MoCo2Ru (Pmm2) was studied in r²SCAN, where its Mo-4d N(EF) per eV per Mo atom equals 0.47, its Co-3d N(EF) per eV per Co atom equals 0.71 and its Ru-4d N(EF) per eV per Ru atom equals 0.95.
Within r²SCAN, Lu3Rh9Sn3Si2 (P-62m) is found to have a Lu-5d N(EF) per eV per Lu atom of 0.13, a Lu-4f N(EF) per eV per Lu atom of 0.001, a Rh-4d N(EF) per eV per Rh atom of 0.17, a Sn-5s N(EF) per eV per Sn atom of 0.043, a Sn-5p N(EF) per eV per Sn atom of 0.12 and a Si-3p N(EF) per eV per Si atom of 0.092.
Gd6Ni2Sn (Immm) was studied in r²SCAN, where its Gd-5d N(EF) per eV per Gd atom equals 0.57, its Gd-4f N(EF) per eV per Gd atom equals 0.024, its Ni-3d N(EF) per eV per Ni atom equals 0.33, its Sn-5s N(EF) per eV per Sn atom equals 0.020 and its Sn-5p N(EF) per eV per Sn atom equals 0.24.
MgSn (R-3m) was studied in r²SCAN, where its Sn-5s N(EF) per eV per Sn atom equals 0.061 and its Sn-5p N(EF) per eV per Sn atom equals 0.37.
Within r²SCAN, BaNi3Si2 (C2/m) is found to have a Ba-5d N(EF) per eV per Ba atom of 0.56, a Ni-3d N(EF) per eV per Ni atom of 0.57 and a Si-3p N(EF) per eV per Si atom of 0.49.
Within r²SCAN, La2Pd2Ag3 (C2/m) is found to have a La-5d N(EF) per eV per La atom of 0.66, a La-4f N(EF) per eV per La atom of 0.073, a Pd-4d N(EF) per eV per Pd atom of 0.12 and an Ag-4d N(EF) per eV per Ag atom of 0.032.
Within r²SCAN, Ca2Ni4AlSi3 (P-4m2) is found to have a Ca-3d N(EF) per eV per Ca atom of 0.45, a Ni-3d N(EF) per eV per Ni atom of 0.60, an Al-3p N(EF) per eV per Al atom of 0.48 and a Si-3p N(EF) per eV per Si atom of 0.49.
Within r²SCAN, Pd3Au3Al (Cmmm) is found to have a Pd-4d N(EF) per eV per Pd atom of 0.19, an Au-5d N(EF) per eV per Au atom of 0.090 and an Al-3p N(EF) per eV per Al atom of 0.33.
Within r2SCAN+rVV10, K4Pu3HfTe8 (R-3m) is found to have a Pu-6d N(EF) per eV per Pu atom of 0.21, a Pu-5f N(EF) per eV per Pu atom of 2.33, a Hf-5d N(EF) per eV per Hf atom of 0.45, a Te-5s N(EF) per eV per Te atom of 0.004 and a Te-5p N(EF) per eV per Te atom of 0.031.
Ba4YMg5 (P4/mmm) was studied in r²SCAN, where its Ba-5d N(EF) per eV per Ba atom equals 1.02 and its Y-4d N(EF) per eV per Y atom equals 1.42.
MgZnGa (Amm2) was studied in r²SCAN, where its Zn-3d N(EF) per eV per Zn atom equals 0.014, its Ga-4s N(EF) per eV per Ga atom equals 0.047 and its Ga-4p N(EF) per eV per Ga atom equals 0.66.
Sc2Ni3Si5 (Cmc2_1) was studied in r²SCAN, where its Sc-3d N(EF) per eV per Sc atom equals 0.49, its Ni-3d N(EF) per eV per Ni atom equals 0.22 and its Si-3p N(EF) per eV per Si atom equals 0.12.
Within r2SCAN+rVV10, Y8C3O (R-3m) is found to have an Y-4d N(EF) per eV per Y atom of 0.73, a C-2p N(EF) per eV per C atom of 0.077 and an O-2p N(EF) per eV per O atom of 0.013.
Hf2ZrRh4Si4 (Immm) was studied in r²SCAN, where its Hf-5d N(EF) per eV per Hf atom equals 0.46, its Zr-4d N(EF) per eV per Zr atom equals 1.03, its Rh-4d N(EF) per eV per Rh atom equals 0.46 and its Si-3p N(EF) per eV per Si atom equals 0.27.
Within r2SCAN+rVV10, CaIn2Bi2 (I4/mmm) is found to have a Ca-3d N(EF) per eV per Ca atom of 0.20, an In-5s N(EF) per eV per In atom of 0.10, an In-5p N(EF) per eV per In atom of 0.27, a Bi-6s N(EF) per eV per Bi atom of 0.027 and a Bi-6p N(EF) per eV per Bi atom of 0.48.
NiVSe2 (P21/m) was studied in r²SCAN, where its Ni-3d N(EF) per eV per Ni atom equals 1.08, its V-3d N(EF) per eV per V atom equals 0.93 and its Se-4p N(EF) per eV per Se atom equals 0.16.
Mg2Pd3Au3 (Pmmm) was studied in r²SCAN, where its Pd-4d N(EF) per eV per Pd atom equals 0.19 and its Au-5d N(EF) per eV per Au atom equals 0.035.
Within r2SCAN+rVV10, ZnSn3Sb4 (R3m) is found to have a Zn-3d N(EF) per eV per Zn atom of 0.016, a Sn-5s N(EF) per eV per Sn atom of 0.054, a Sn-5p N(EF) per eV per Sn atom of 0.079, a Sb-5s N(EF) per eV per Sb atom of 0.020 and a Sb-5p N(EF) per eV per Sb atom of 0.19.
MnIn2AlSe6 (C2/c) was studied in r2SCAN+rVV10, where its Mn-3d N(EF) per eV per Mn atom equals 0.17, its In-5s N(EF) per eV per In atom equals 0.006, its In-5p N(EF) per eV per In atom equals 0.012, its Al-3p N(EF) per eV per Al atom equals 0.006 and its Se-4p N(EF) per eV per Se atom equals 0.10.
Within r²SCAN, V2MnIr2CuAl2 (P-4m2) is found to have a V-3d N(EF) per eV per V atom of 0.87, a Mn-3d N(EF) per eV per Mn atom of 0.61, an Ir-5d N(EF) per eV per Ir atom of 0.23, a Cu-3d N(EF) per eV per Cu atom of 0.079 and an Al-3p N(EF) per eV per Al atom of 0.13.
CuZnSe2 (Cm) was studied in r²SCAN, where its Cu-3d N(EF) per eV per Cu atom equals 0.65, its Zn-3d N(EF) per eV per Zn atom equals 0.025 and its Se-4p N(EF) per eV per Se atom equals 0.66.
Within r²SCAN, BiIn2TeO8 (Cmmm) is found to have an O-2p N(EF) per eV per O atom of 0.11.
Within r2SCAN+rVV10, PdZrTe2 (P21/c) is found to have a Pd-4d N(EF) per eV per Pd atom of 0.080, a Zr-4d N(EF) per eV per Zr atom of 0.22, a Te-5s N(EF) per eV per Te atom of 0.001 and a Te-5p N(EF) per eV per Te atom of 0.082.
Within r²SCAN, NiAs-type NiBi is found to have a Ni-3d N(EF) per eV per Ni atom of 0.73, a Bi-6s N(EF) per eV per Bi atom of 0.068 and a Bi-6p N(EF) per eV per Bi atom of 0.39.
Within r²SCAN, CuGa4Al (I4/mcm) is found to have a Cu-3d N(EF) per eV per Cu atom of 0.11, a Ga-4s N(EF) per eV per Ga atom of 0.11, a Ga-4p N(EF) per eV per Ga atom of 0.21 and an Al-3p N(EF) per eV per Al atom of 0.24.
MgAuIn (P-62m) was studied in r²SCAN, where its Au-5d N(EF) per eV per Au atom equals 0.058, its In-5s N(EF) per eV per In atom equals 0.074 and its In-5p N(EF) per eV per In atom equals 0.45.
Y2Fe3Al9 (Cmcm) was studied in r²SCAN, where its Y-4d N(EF) per eV per Y atom equals 0.54, its Fe-3d N(EF) per eV per Fe atom equals 1.10 and its Al-3p N(EF) per eV per Al atom equals 0.19.
Within r²SCAN, La6Mg2CO (Fm-3m) is found to have a La-5d N(EF) per eV per La atom of 1.15, a La-4f N(EF) per eV per La atom of 0.078, a C-2p N(EF) per eV per C atom of 0.11 and an O-2p N(EF) per eV per O atom of 0.024.
Within r²SCAN, HoPdTl (P-62m) is found to have a Ho-5d N(EF) per eV per Ho atom of 1.01, a Pd-4d N(EF) per eV per Pd atom of 0.19, a Tl-6s N(EF) per eV per Tl atom of 0.029 and a Tl-6p N(EF) per eV per Tl atom of 0.80.
PdCuZnAl (P4mm) was studied in r²SCAN, where its Pd-4d N(EF) per eV per Pd atom equals 0.19, its Cu-3d N(EF) per eV per Cu atom equals 0.073, its Zn-3d N(EF) per eV per Zn atom equals 0.008 and its Al-3p N(EF) per eV per Al atom equals 0.30.
Within r²SCAN, Ta14Al (P42/mnm) is found to have a Ta-5d N(EF) per eV per Ta atom of 0.63 and an Al-3p N(EF) per eV per Al atom of 0.17.
Within r²SCAN, MoPt3 (I4/mmm) is found to have a Mo-4d N(EF) per eV per Mo atom of 1.34 and a Pt-5d N(EF) per eV per Pt atom of 0.37.